Relaxed structures from a DFT study of these cases:
- the reaction PdBr* + Cl* + HBr(g) → PdBr2* + HCl(g) at a top Pd atom (originally bonded to 4 Cl) on α-PdCl2(110)
- the reaction PdBr2* → Pd vacancy + PdBr2(g) at a top Pd atom (originally bonded to 4 Cl) on α-PdCl2(110)
- the reaction Pd* + 2 Cl* → Pd vacancy + PdCl2(g) at a top Pd atom (originally bonded to 4 Cl) on α-PdCl2(110)
- the reaction Pd* + 2 Cl* + 2 HBr(g) → Pd vacancy + PdBr2(g) + 2 HCl(g) at a top Pd atom (originally bonded to 4 Cl) on α-PdCl2(110)
- the vacancy left by removing a top Pd atom (originally bonded to 4 Cl) and 2 Cl on α-PdCl2(110)
- the etch reaction PdCl2(s) + 2 HBr(g) → PdBr2(g) + 2 HCl(g) of bulk PdCl2 (Pnnm)
- a top Pd atom (originally bonded to 4 Cl) carrying 1 Br (the surface has 1 Cl fewer) on α-PdCl2(110)
- a top Pd atom (originally bonded to 4 Cl) carrying 2 Br (the surface has 2 Cl fewer) on α-PdCl2(110)

They can include metastable forms and reference structures, such as a clean host or a free molecule. Learned potentials proposed many of the starting structures, and made any amorphous part.

A slab (2 Br, 46 Cl and 24 Pd atoms), relaxed in r2SCAN+rVV10 with the first 20 atoms held:
72
Lattice="13.2985 0 0 6.4494 11.6299 0 0 0 30" pbc="T T F"
Cl 9.604 1.729 6
Cl 7.892 4.637 6
Cl 6.179 7.544 6
Cl 17.766 10.452 6
Cl 6.134 1.641 6.928
Cl 4.422 4.548 6.93
Cl 16.008 7.456 6.928
Cl 14.296 10.364 6.93
Pd 11.44 0.853 7.105
Pd 3.921 2.296 7.088
Pd 9.727 3.76 7.105
Pd 15.507 5.203 7.088
Pd 8.015 6.668 7.105
Pd 13.795 8.111 7.088
Pd 6.303 9.575 7.104
Pd 12.083 11.018 7.088
Cl 3.413 0.039 7.16
Cl 1.701 2.946 7.162
Cl 13.287 5.854 7.16
Cl 11.575 8.761 7.162
Cl 11.597 2.901 8.161
Cl 9.888 5.813 8.154
Cl 8.176 8.719 8.155
Cl 6.46 11.626 8.16
Cl 8.539 1.1 9.511
Cl 6.836 4.009 9.496
Cl 5.119 6.923 9.495
Cl 16.701 9.824 9.51
Cl 5.107 1.038 10.399
Cl 14.981 6.853 10.398
Cl 3.401 3.948 10.485
Cl 13.272 9.762 10.48
Pd 10.398 0.238 10.587
Pd 2.895 1.693 10.588
Pd 8.691 3.148 10.579
Pd 14.481 4.6 10.587
Pd 6.98 6.057 10.566
Pd 12.767 7.506 10.579
Pd 5.267 8.964 10.579
Pd 11.055 10.415 10.579
Cl 12.263 5.25 10.676
Cl 8.837 11.068 10.676
Cl 13.983 2.349 10.79
Cl 10.555 8.162 10.762
Cl 8.839 5.199 11.644
Cl 7.133 8.098 11.645
Cl 10.546 2.281 11.666
Cl 18.707 11.006 11.664
Cl 5.801 3.397 12.947
Cl 4.081 6.314 12.946
Cl 7.494 0.482 12.98
Cl 15.654 9.21 12.977
Cl 4.123 0.407 13.903
Cl 13.951 6.297 13.904
Pd 5.922 5.433 14.037
Pd 7.626 2.521 14.056
Cl 11.2 4.675 14.139
Pd 11.734 6.921 14.089
Pd 17.501 8.336 14.055
Cl 12.267 9.17 14.123
Pd 10.042 9.796 14.089
Cl 7.817 10.416 14.137
Pd 15.776 11.236 14.077
Pd 1.905 1.044 14.163
Pd 13.434 4.049 14.163
Br 2.473 3.402 14.276
Cl 9.528 7.558 14.345
Br 12.896 1.709 14.507
Cl 9.403 1.615 15.229
Cl 7.721 4.54 15.183
Cl 6.013 7.44 15.182
Cl 17.57 10.33 15.227

A molecule (2 Br and 1 Pd atoms), relaxed in r2SCAN+rVV10:
3
pbc="F F F"
Pd -0.125 0.597 -0.815
Br 0.139 1.088 1.411
Br -0.014 -1.685 -0.596
